Calculated properties

Crystal  Case  Theory  Remark  Result
slab model of the orthorhombic Pca21 ZrO2 (010) surface (free-standing, 6 cation layers)  polar axis along c, under +3% biaxial strain, clean surfaces  r²SCAN+rVV10  not checked against measurements; it may have no barrier to the lower form; only metastable  mean bond distance from surface O to its 2 nearest-neighbor cations 1.98 Å; avg. Bader charge of surface O (CN = 2) -1.21 e; mean bond distance from surface O to its 4 nearest-neighbor cations 2.27 Å; avg. Bader charge of surface O (CN = 4) -1.38 e
slab model of the orthorhombic Pca21 Hf0.5Zr0.5O2 (011) surface (free-standing, 5 cation layers)  polar axis along c, alternating Hf and Zr planes, clean surfaces  r²SCAN+rVV10  not checked against measurements; it may have no barrier to the lower form; only metastable  average bond length d_avg of O coordinated to 2 metal atoms at the surface with positive polarization charge 2.01 Å; average Bader charge of 2-fold coordinated O on the positive polar surface -1.28 e; average bond length d_avg of O coordinated to 3 metal atoms at the surface with positive polarization charge 2.15 Å; average Bader charge of 3-fold coordinated O on the positive polar surface -1.32 e
freestanding (001)-oriented monoclinic HfO2 (P21/c) thin film with a thickness of 3 cation layers  pristine surface  r²SCAN+rVV10  not checked against measurements; it may have no barrier to the lower form; only metastable  mean M–(μ_2-O) bond distance on the face with the lower vacuum energy level 1.98 Å; average Bader charge of 2-fold cation-coordinated oxygen at the lower-vacuum-level surface -1.23 e; mean M–(μ_3-O) bond distance on the face with the lower vacuum energy level 2.13 Å; average Bader charge of 3-fold cation-coordinated oxygen at the lower-vacuum-level surface -1.34 e; mean M–(μ_4-O) bond distance on the face with the lower vacuum energy level 2.22 Å; average Bader charge of 4-fold cation-coordinated oxygen at the lower-vacuum-level surface -1.36 e
unsupported 7-cation-layer slab model of the rutile (P42/mnm) TiO2 (001) surface  pristine surface  r²SCAN+rVV10  not checked against measurements  mean bond distance from surface O to its 2 nearest-neighbor cations 1.87 Å; avg. Bader charge of surface O (CN = 2) -1.14 e